We ran r²SCAN on SrAg2RuF8 (space group P2/m) and found that its atomic volume is 14.8 A^3/atom.
When hexagonal Ta₄C₂PS (space group P-6m2, #187) is calculated with r²SCAN, the atomic volume is 13.6 A^3/atom.
We ran r²SCAN on orthorhombic Y₄AuSe₃ (space group Cmmm, #65) and found that its atomic volume is 24.7 A^3/atom.
We ran r2SCAN+U on monoclinic Rb₂NpI₄Br₂ (space group C2/m, #12) and found that its atomic volume is 43.5 A^3/atom.
We ran r²SCAN on monoclinic KAgInF₆ (space group C2, #5) and found that its atomic volume is 17.7 A^3/atom.
We ran r²SCAN on monoclinic Sc₂AuSi₂ (space group C2/m, #12) and found that its atomic volume is 17.8 A^3/atom.
We ran r2SCAN+rVV10 on tetragonal Sr₄GeSe₅ (space group I4, #79) and found that its atomic volume is 29.3 A^3/atom.
When PbMo₆Se₈ Chevrel phase is calculated with r²SCAN, the atomic volume is 21.6 A^3/atom.
When CsHg2Br (space group P21/m) is calculated with r2SCAN+rVV10, the atomic volume is 37.2 A^3/atom.
When Cs2RbMg3H9 (space group R-3m) is calculated with r²SCAN, the atomic volume is 16.1 A^3/atom.
We ran r²SCAN on triclinic Ba₄Bi₃F₁₇ (space group P1, #1) and found that its atomic volume is 15.8 A^3/atom.
We ran r²SCAN on tetragonal Y₇Co₆Al₇ (space group P4/mbm, #127) and found that its atomic volume is 18.6 A^3/atom.